When a surface Hf atom (bonded to 6 O, and to O of the adsorbate; 1.1 Å below the adsorbate-free surface's top heavy atom) beside the adsorbed product of the step O-H* + Ti(OiPr)4 → O-Ti(OiPr)3* + iPrOH on hydroxylated m-HfO2(001) slab with 7.6 bridge-bonded OH per nm² of surface (at a coverage of 0.95/nm²) is calculated with r²SCAN ΔSCF on r²SCAN+rVV10 geometries (remark: its lab check passed, but had no case like this; its calibration, in a metal, may not carry over; the product may have lower forms; less sure for a transition metal in a compound), the core-level Hf 4f7/2 binding energy (from the vacuum level of the adsorbate-free surface, calibrated to one measured line) is 21.26 eV.
We ran HSE06 ΔSCF on r²SCAN+rVV10 geometries on a Hf atom (bonded to 4 Cl, and to O and F of the surface) of intact adsorbed HfCl4 on wurtzite ZnO(10-10) face after fluorination to 11.9 F atoms per nm² (at a coverage of 0.75/nm²) (remark: its lab check passed, but had no case like this; the surface is metastable, as it has a lower form; its calibration, in a metal, may not carry over; at best metastable, as a reacted form is lower; a bond of the surface opens; less sure for a transition metal in a compound) and found that its core-level Hf 4f7/2 binding energy (from the vacuum level of the adsorbate-free surface, calibrated to one measured line) is 24.22 eV.
When a Hf atom (in C6H17HfN2O; bonded to 2 N and O, and to 3 O of the surface) of the adsorbed product of the step O-Hf(NEtMe)3* + H2O → O-Hf(NEtMe)2(OH)* + HNEtMe (earlier: Hf(NEtMe)4 binds at O-H and loses NEtMe as HNEtMe) on hydroxylated m-ZrO2(001) slab with 7.5 bridge-bonded OH per nm² of surface (at a coverage of 0.93/nm²) is calculated with r²SCAN ΔSCF on r²SCAN+rVV10 geometries (remark: its lab check passed, but had no case like this; its calibration, in a metal, may not carry over; the product may have lower forms; less sure for a transition metal in a compound), the core-level Hf 4f7/2 binding energy (from the vacuum level of the adsorbate-free surface, calibrated to one measured line) is 20.69 eV.
We ran r²SCAN ΔSCF on r²SCAN+rVV10 geometries on a Hf atom (in Cl3Hf; bonded to 3 Cl, and to 3 O of the surface) of reacted HfCl4 (split into Cl3Hf (on Ga and O) and Cl (on Ga)) on bare β-Ga2O3(010) (coverage 0.73 per nm²) (remark: its lab check passed, but had no case like this; the surface is metastable, as it has a lower form; its calibration, in a metal, may not carry over; other products may be lower; less sure for a transition metal in a compound) and found that its core-level Hf 4f7/2 binding energy (from the vacuum level of the adsorbate-free surface, calibrated to one measured line) is 22.27 eV.